First-principles data

amorphous SiO₂ with an OH density of 4.1 per nm², holding the product of O-H* + MoOCl₄ → O-MoOCl₃* + HCl, H2 adsorbed, 1.45 nm² cell by transition-state theory on ωB97M-V//r²SCAN+rVV10 (remark: not checked against measurements; one patch of a glass that a learned potential made; the slab has a lower form) → 150 °C rate constant for desorption as the intact molecule, as log10(k/s⁻¹) 12.0, 250 °C rate constant for desorption as the intact molecule, as log10(k/s⁻¹) 11.9, 350 °C rate constant for desorption as the intact molecule, as log10(k/s⁻¹) 11.8, 450 °C rate constant for desorption as the intact molecule, as log10(k/s⁻¹) 11.7
rhenium atom replacing molybdenum in a free-standing 2H-MoSe₂ monolayer by rev-vdW-DF2 (remark: a lower bound, as the guest's own compounds aren't counted; not checked against measurements) → formation energy of the neutral defect (Mo-rich, Re from hcp Re) 1.85 eV, formation energy of the neutral defect (Se-rich, Re from hcp Re) 0.00 eV
an isolated pair of neutral B and O atoms, lowest electronic state found, relative to the separate atoms by scalar-relativistic CCSD(T) (remark: not checked against measurements) → potential energy of interaction with the atoms 0.05 Å apart 8368.6 eV, potential energy of interaction with the atoms 0.07 Å apart 5372.9 eV, potential energy of interaction with the atoms 0.1 Å apart 3243.8 eV, potential energy of interaction with the atoms 0.125 Å apart 2299.8 eV, potential energy of interaction with the atoms 0.15 Å apart 1696.3 eV, potential energy of interaction with the atoms 0.2 Å apart 995.4 eV
*Mo(C₆H₆)₂ → *Mo(C₆H₆) + *C₆H₆ on Mo(110) (C₆H₆ precoverage 1.1 nm⁻²), 1.75 nm² cell by rev-vdW-DF2 (remark: this method missed its lab check on clean surfaces' barriers; the barrier may be too high, as the path starts above the reactants' lowest state; a lower path, on which other bonds change too, may exist; the path may rise further; any barrier to entering the layer is left out; only an estimate, as no saddle converged) → transition-state energy referenced to the vapor-phase reactant -0.21 eV